First-principles data

formula; space group; system; functional; remark; result
CrPSeS3; C2/m; at 300 K; r2SCAN+rVV10; -; "lattice thermal conductivity 8.2 W/(m K); isotopically pure lattice thermal conductivity 8.3 W/(m K); lattice thermal conductivity in 100 nm grains 4.5 W/(m K); lattice thermal diffusivity 4.9 mm²/s; isochoric heat capacity 1.67 MJ/(m³ K); heat capacity weighted anharmonic linewidth percent of frequency 0.67"
MnGaCr₄S₈; F4̄3m; at 300 kelvin; r2SCAN; "metallic, and in good metals electrons carry most of the heat; the lattice part leaves out scattering by electrons, so may be too high"; "lattice thermal conductivity 11 W/(m K); isotopically pure lattice thermal conductivity 11 W/(m K); lattice thermal conductivity in 100 nm grains 5.3 W/(m K); lattice thermal diffusivity 5.2 mm²/s; isochoric heat capacity 2.02 MJ/(m³ K); heat capacity weighted anharmonic linewidth percent of frequency 0.86"
M-DyNbO₄; -; at 600 kelvin; r2SCAN; -; "lattice thermal conductivity (a) 2.9 W/(m K); lattice thermal conductivity (b) 2.4 W/(m K); lattice thermal conductivity (c) 3.0 W/(m K)"
MgFeScO₄; Imma; at 600 kelvin; r2SCAN+U; -; "lattice thermal conductivity (a) 10 W/(m K); lattice thermal conductivity (b) 12 W/(m K); lattice thermal conductivity (c) 10 W/(m K)"
La₂Zr₂O₅Se₂; I4/mmm; at 300 kelvin; r2SCAN; -; "lattice thermal conductivity (a) 8.8 W/(m K); lattice thermal conductivity (b) 8.8 W/(m K); lattice thermal conductivity (c) 2.9 W/(m K)"
chalcopyrite ZnGeAs₂; I4̄2d; at 600 kelvin; r2SCAN; -; "lattice thermal conductivity (a) 8.8 W/(m K); lattice thermal conductivity (b) 8.8 W/(m K); lattice thermal conductivity (c) 9.2 W/(m K)"
RbY₂CuS₄; Cmcm; at 300 kelvin; r2SCAN; -; "lattice thermal conductivity (a) 4.3 W/(m K); lattice thermal conductivity (b) 2.4 W/(m K); lattice thermal conductivity (c) 2.6 W/(m K)"
AgZn2GaS4; I-42m; at 300 K; r2SCAN; -; "lattice thermal conductivity 4.6 W/(m K); isotopically pure lattice thermal conductivity 4.7 W/(m K); lattice thermal conductivity in 100 nm grains 2.5 W/(m K); lattice thermal diffusivity 2.5 mm²/s; isochoric heat capacity 1.83 MJ/(m³ K); heat capacity weighted anharmonic linewidth percent of frequency 1.7"
LiSrGaN₂; C2/m; at 600 kelvin; r2SCAN; -; "lattice thermal conductivity 1.6 W/(m K); isotopically pure lattice thermal conductivity 1.6 W/(m K); lattice thermal conductivity in 100 nm grains 1.4 W/(m K); lattice thermal diffusivity 0.54 mm²/s; isochoric heat capacity 2.99 MJ/(m³ K); heat capacity weighted anharmonic linewidth percent of frequency 5.5"
ilmenite-type NiMnO₃; R3̄; at 300 kelvin; r2SCAN+U; -; "lattice thermal conductivity 25 W/(m K); isotopically pure lattice thermal conductivity 25 W/(m K); lattice thermal conductivity in 100 nm grains 12 W/(m K); lattice thermal diffusivity 7.9 mm²/s; isochoric heat capacity 3.14 MJ/(m³ K); heat capacity weighted anharmonic linewidth percent of frequency 0.80"
Gd₃SbO₃; C2/m; at 300 kelvin; r2SCAN; -; "lattice thermal conductivity (a) 2.1 W/(m K); lattice thermal conductivity (b) 3.6 W/(m K); lattice thermal conductivity (c) 2.0 W/(m K)"
BaCu₂O₂; I4₁/amd; at 300 kelvin; r2SCAN; -; "lattice thermal conductivity 2.9 W/(m K); isotopically pure lattice thermal conductivity 2.9 W/(m K); lattice thermal conductivity in 100 nm grains 2.2 W/(m K); lattice thermal diffusivity 1.3 mm²/s; isochoric heat capacity 2.16 MJ/(m³ K); heat capacity weighted anharmonic linewidth percent of frequency 4.1"